GaAl3P4 [P-43m], Al migration by the vacancy mechanism, charge: 3, path: the easiest by HSE06 on a learned potential's paths -> migration barrier 1.81 eV
BaZrO₃ [#167], zirconium on the barium site by r²SCAN with HSE06 band edges (remark: further charges may be stable) -> unpaired electrons (charge +2) 0.00, unpaired electrons (charge +1) 1
LaMo2SbO9 [C2/c], (10-1) surface, ending in Sb over half a plane of O, O, O, Mo, half a plane of O and MoO by r2SCAN meta-GGA -> outer atoms move out from slab middle (Sb) -0.30 Å
GaN, pair made of cadmium on the gallium site and a hydrogen interstitial defect by HSE06 hybrid DFT (remark: shallow levels aren't counted) -> only stable charge 0 e